First-principles data

With DFT (r2SCAN), we obtain for BiZn3Y3Cs3Se8 (P1, triclinic) (small pair separation) a closest separation of the Bi atom pair of 3.143 Å.